cubic Zr₃Ag (space group Pm3̄n, #223)
functional: r2SCAN
electron-phonon coupling constant λ: 0.857
mean free path of electrons at 300 K: 2.186 nm

Ta2NbB4 (space group Immm), on the lattice of Ta2VB4
functional: r2SCAN
electron-phonon coupling constant λ: 0.314
mean free path of electrons at 300 K: 14.70 nm

cubic ZrRh₂Zn (space group Fm3̄m, #225)
functional: PBEsol
electron-phonon coupling constant λ: 0.132
mean free path of electrons at 300 K: 21.53 nm

monoclinic La₄SiSeS₂ (space group P2/m, #10), keeping the Y₄SiSeS₂ lattice
functional: PBEsol
electron-phonon coupling constant λ: 0.281
mean free path of electrons at 300 K: 8.905 nm

ScTi3 (space group Cmcm)
functional: r2SCAN
electron-phonon coupling constant λ: 0.369
mean free path of electrons at 300 K: 3.637 nm

orthorhombic HfTaMo₄ (space group Cmmm, #65), keeping the TiTaMo₄ lattice
functional: PBEsol
electron-phonon coupling constant λ: 0.227
mean free path of electrons at 300 K: 17.83 nm

Ti3Zr (space group Cmmm)
functional: PBEsol
remark: doubtful
electron-phonon coupling constant λ: 1.575
mean free path of electrons at 300 K: 1.231 nm

orthorhombic PtGeTe (space group Pmn2₁, #31)
functional: r2SCAN
remark: doubtful
electron-phonon coupling constant λ: 0.079
mean free path of electrons at 300 K: 37.56 nm

B2 CoGa (space group Pm-3m)
functional: PBEsol
electron-phonon coupling constant λ: 0.124
mean free path of electrons at 300 K: 28.51 nm

monoclinic Cu₂Al₅ (space group C2/m, #12)
functional: r2SCAN
electron-phonon coupling constant λ: 0.390
mean free path of electrons at 300 K: 14.25 nm

orthorhombic WMo₂ (space group Cmcm, #63)
functional: r2SCAN
electron-phonon coupling constant λ: 0.352
mean free path of electrons at 300 K: 14.39 nm

orthorhombic ZrMoSi (space group Fmmm, #69)
functional: r2SCAN
electron-phonon coupling constant λ: 0.594
mean free path of electrons at 300 K: 3.063 nm

hexagonal MoAl₅ (space group P6̄2m, #189)
functional: PBEsol
remark: doubtful: two programs disagree under PBEsol
electron-phonon coupling constant λ: 0.490

TaWNb2P4 (space group Fmm2), on the lattice of TaWMo2P4
functional: PBEsol
electron-phonon coupling constant λ: 0.180
mean free path of electrons at 300 K: 14.32 nm

orthorhombic ZrPtZn (space group Cmcm, #63)
functional: r2SCAN
electron-phonon coupling constant λ: 0.755
mean free path of electrons at 300 K: 4.237 nm

cubic LiPdP (space group F4̄3m, #216), keeping the CuPdP lattice
functional: r2SCAN
electron-phonon coupling constant λ: 0.723
mean free path of electrons at 300 K: 4.914 nm